DFT results

[HISS+SOC] ZnCo2W in P4/mmm, under biaxial strain of -1.6% in the (001) plane: calculated bandgap = 0.0 eV
[PET-MAD-S 1.6 (machine-learned potential)] In2Ga2Sn3 in P-1 (remark: doubtful: it relaxed to a cell whose proportions differ from the given one's by over 8%): average volume per atom = 26 Å^3/atom
[r²SCAN] Nb2TaSi6 in I212121, I212121 ordered phase, 67% dissimilar pairs: heat of formation = -0.5 eV per atom
[r²SCAN] VFeAu4 in Cmmm (remark: doubtful): average volume per atom = 16 Å^3/atom
[HSE] anti-Ruddlesden–Popper Ca4As2O: calculated bandgap = 2.0 eV
[SevenNet-0 (machine-learned potential)] FeLiBr2I2 in C2, under biaxial strain of +1.5% in the (001) plane: strain energy = 0.654 meV/atom, average in-plane stress (tensile positive) = 0.176 GPa
[GGA-PBEsol] Ba2Sr2SiGe in P-4m2: lowest zone-centre optic mode frequency (negative when imaginary) = 31.91 cm^-1
[r²SCAN] In2Pt3 in P63/mmc: DOS within ~0.4 eV of EF = 0.207 states/eV per atom
[PET-OMat-S (machine-learned potential)] AgSi2Bi2As in Cc: average volume per atom = 29 Å^3/atom
[WC] 3C-SiC: energy relative to the P63mc phase = 0.30 meV/atom
[r2SCAN+D3(BJ)] CoSnBi in R-3m: density = 9.958 g/cm3, average nearest-neighbor distance ⟨dNN⟩ = 2.643 Å, unit-cell parameter a = 4.251 Å, unit-cell parameter c = 24.72 Å, mean Co-site bond distance (CN = 7) = 2.657 Å
[r²SCAN] Ni3Ti2 in Cmcm: unit-cell parameter a = 13.27 Å, unit cell dimension b = 4.426 Å, unit-cell parameter c = 4.304 Å, density = 7.145 g/cm3, average nearest-neighbor distance ⟨dNN⟩ = 2.448 Å, smallest first-neighbour distance of nickel = 2.422 Å
[GGA-PBEsol] Ga4InP4Sb in Cm (remark: doubtful): electron effective mass = 0.07 mₑ
[DD-r2SCANH] dolomite CaMgC2O6 in R-3, +1.6% uniaxial strain along [11-20], other dimensions held: calculated bandgap = 9.7 eV
[GGA-PBEsol] ZnNi3O7 in R-3, under biaxial strain of -1% in the (0001) plane (remark: doubtful): mh* (harmonic average over directions) = 5.593 mₑ
[DFT-LDA] YTeCl, sheet, on the lattice of BiTeCl (remark: doubtful): E_vac − E_CBM = 4.5 eV
[SG4] Y2InSc4As7 in R-3m, under 4.5 GPa pressure: DOS within ~0.4 eV of EF = 0.205 states/eV per atom
[GGA-PBEsol] Co5Ni3 in Cmmm, +1.5% uniaxial strain along [100]: DOS within ~0.2 eV of EF = 1.107 states/eV per atom, near-EF spin polarization = -72.57 %, maximum local spin moment = 1.647 μB, strain energy = 1.369 meV/atom, axial stress under uniaxial loading (tensile positive) = 2.774 GPa
[GGA-PBEsol] ε-FeSi: unit-cell parameter a = 4.406 Å, density = 6.518 g/cm3, average nearest-neighbor distance ⟨dNN⟩ = 2.260 Å, smallest separation between any iron atom and another atom = 2.260 Å; vs measured: a = 4.483 Å (B20), density 6.1 g/cm³
[PET-OMat-S (machine-learned potential)] AlGa3BP5 in R3m: lowest zone-centre optic mode frequency (negative when imaginary) = 60.27 cm^-1
[r2SCAN+rVV10] Mn3Sn in Fm-3m, -4.5% uniaxial strain along [001], other dimensions held (remark: not the ground state; doubtful): orbital magnetic moment μL of the most magnetic species = 0.008 μB, strain energy = 9.542 meV/atom, axial stress under uniaxial loading (tensile positive) = -4.372 GPa
[PET-OMAD-S (machine-learned potential)] AlGa4InN6 in P3, uniaxial strain ε = -1.5% along [0001]: strain energy = 2.453 meV/atom, axial stress under uniaxial loading (tensile positive) = -4.426 GPa
[GGA-PBEsol] Ir6MnTi in P-6m2: elastic stiffness constant C13 = 151.2 GPa, elastic stiffness constant C33 = 577.9 GPa, elastic stiffness constant C44 = 154.6 GPa, maximum local spin moment = 1.037 μB, Poisson's ratio (Voigt–Reuss–Hill average) = 0.242, aggregate compressional wave velocity VP = 5.353 km s⁻¹
[SevenNet-l3i5 (machine-learned potential)] Lu2SSe2 in C2/m, C2/m ordering: B0 = 48 GPa